crystal & system & method & remark & mean Bader charge of H2O bound to no cations (at the polarization's negative face) [e] \\
\hline
a free-standing (011) film of 4 cation layers cut from polar orthorhombic (Pca21) Hf0.5Zr0.5O2 & polar axis c, Hf and Zr in alternate planes, with 3 H2O taken up on each face and 1 × (H⁺ taken off on the positive face and H⁺ added on the negative face) per 37 Å² cell & r2SCAN+rVV10 & not checked against measurements & 0.00 \\